Computed values

cubic CdAgCr<sub>4</sub>Se<sub>8</sub> in F-43m, no. 216; DFT-LDA; density of states within about 0.4 eV of the Fermi level: 0.335 states/eV per atom; spin polarisation near the Fermi level: 74.83 %; largest spin moment on one atom: 2.751 μB
cubic CdAg<sub>3</sub> in Pm-3m, no. 221; DFT (PBEsol); volume: 17 Å³/atom